Computed values

Within DFT (LDA), a substitutional carbon impurity at the boron site (CB) in hexagonal GdCo₃B₂ (#191) (8.33% C) is found to have a lattice constant a of 4.922 Å, a lattice constant c of 2.932 Å, a mean distance from the doped site to its 6 nearest neighbours of 1.975 Å and a change in volume per atom of -0.413 %.
Within DFT (LDA), a (010) slab of CoFe (about 12 Å thick ({110} on the underlying cubic axes), with Mo for the outermost Fe) is found to have a calculated band gap of 0.00 eV.
Within DFT (PBE), the tetragonal AgCuZn₂ (1 1 0) surface (#123) (6.4 Å film) is found to have a surface energy of 0.96 J/m².
tetragonal Nb₂CN (#123) was studied in DFT (PBEsol) (remark: doubtful), where its density of states within about 0.4 eV of the Fermi level equals 0.443 states/eV per atom.
Within DFT (r2SCAN), the tetragonal LaCuSbO (1 0 0) surface (#129) (8.2 Å film) (remark: doubtful: it includes the strain energy of another functional's geometry) is found to have a surface energy of 0.75 J/m².
the monoclinic ordered YSc₀.₅In₀.₅N₂ (0 1 0) surface (#8) (8.4 Å film) was studied in optB88-vdW (remark: doubtful: it includes the strain energy of another functional's geometry), where its surface energy equals 2.39 J/m².
B3 beryllium selenide was studied in PET-MAD-S 1.6+D3(BJ) (machine-learned potential), where its volume equals 16.9 Å³ per atom.
The (010) surface of AgGaAsBr (Cc) (8.3 Å film) was studied in DFT (PBEsol), where its surface energy equals 0.20 J/m².
A sheet of Hf3S5Te (R3) (1 layer) was studied in HSE06@PBE, where its calculated band gap equals 1.64 eV.
When bulk ScB2 (P6/mmm) is measured, the band gap is 0 eV (a metal, no gap). the AlB2-type scandium diboride (11-20) surface (9.4 Å film) was studied in AM05, where its calculated band gap equals 0.00 eV.
A (0 0 1) slab of monoclinic hafnium diselenide (HfSe₂) (#14) (13.2 Å film) was studied in RPBE, where its ionization potential equals 5.24 eV.
Within revPBE+D3, a neutral silicon-on-zinc antisite defect (SiZn) (site 2 of 2) in monoclinic zinc metasilicate (ZnSiO₃) (#8) (30-atom cell, from the pure elements) (remark: doubtful: it includes the strain energy of another functional's geometry) is found to have a defect formation energy of -0.40 eV.
Within DFT (PBEsol), the diamond-cubic germanium (0 0 1) surface (#227) (4.3 Å film, hydrogen-capped) is found to have an ionization potential of 5.38 eV.
Within MS2, the antifluorite sodium selenide (1 1 0) surface (14.5 Å film) (remark: doubtful: it includes the strain energy of another functional's geometry) is found to have a surface energy of 0.36 J/m².
the monoclinic FeTi₂S₂Se₂ (0 0 1) surface (#12) (15.7 Å film) was studied in MACE-MPA-0 (machine-learned potential), where its surface energy equals 1.00 J/m².
the orthorhombic HfTiN (0 1 0) surface (#65) (11.2 Å film) was studied in r2SCAN+rVV10 (remark: doubtful: it includes the strain energy of another functional's geometry), where its surface energy equals 3.09 J/m².
Within DFT (PBE), orthorhombic SiTeS (#24) is found to have a longitudinal speed of sound in a polycrystal of 3.215 km/s, a transverse speed of sound in a polycrystal of 1.958 km/s and an elastic Debye temperature of 208.6 K.
monoclinic ordered Pd₂Ge₀.₅Si₀.₅ (#12) was studied in DFT (PBE), where its density of states within about 0.2 eV of the Fermi level equals 0.339 states/eV per atom.
A neutral O vacancy in alpha-cristobalite SiO2 (P41212) (24-atom cell, O-rich) was studied in DFT (LDA), where its defect formation energy equals 5.59 eV.
Within r2SCAN+D3(BJ), the neutral tellurium vacancy (VTe) (next to 2 Bi) in monoclinic BiSb₃Te₆ (#8) (30-atom cell) is found to have a mean outward shift of the defect site's first shell of neighbours of -0.218 Å and a largest shift of a host atom of 0.317 Å.
Within DFT (PBE), orthorhombic Ba₂SnPbHf₄O₁₂ (#25) (remark: doubtful: the cell and its end members may not have kept one structure) is found to have an energy of mixing from BaPbHf2O6 and BaSnHf2O6 in the Amm2 structure of -0.221 meV/atom.
Within DFT (PBEsol), a (1 0 0) slab of orthorhombic zirconia (ZrO₂) (#29) (8.0 Å film) is found to have an ionization potential of 7.18 eV.
the tetragonal CaNi₂Ge₂ (1 0 0) surface (#139) (6.1 Å film) was studied in DFT (PBEsol), where its work function equals 3.90 eV.
A substitutional phosphorus impurity at the nitrogen site (PN) (next to 6 Nb) in monoclinic ordered Ta₀.₂₅Nb₀.₇₅N (#8) (1 in 12) was studied in DFT (PBEsol), where its substitution energy equals 2.81 eV.